formula	case	functional	remark	result
SiO2(101) (α-cristobalite, single SiOH: 4.9 nm⁻²)	C atom (in C3H9O3Si; bonded to 3 H and Si; one of 2 alike) of the adsorbed product of the step O-SiMe3* + O3 → O-SiMe2(OOOMe)* (earlier: SiMe3(NMe2) binds at O-H and loses NMe2 as HNMe2), at a coverage of 0.61/nm²	PBEsol ΔSCF on r2SCAN+rVV10 geometries	its lab check passed, but had no case like this; the product may have lower forms	C 1s XPS binding energy referred to the vacuum level of the surface before adsorption and calibrated to a single measured peak 289.89 eV
uncovered (0001) face of ruthenium	C atom (bonded to 2 H and 2 C) of intact adsorbed (2,4-dimethylpentadienyl)(ethylcyclopentadienyl)ruthenium, at a coverage of 0.99/nm²	PBEsol ΔSCF on r2SCAN+rVV10 geometries	its lab check passed, but had no case like this; partly dissociated, with a bond stretched by over 18%; the hole is probably overscreened in this small cell; a charge-transfer final state, so the main line may lie higher	binding energy of the C 1s photoemission line (zero at the Fermi level, calibrated using one measured line) 285.37 eV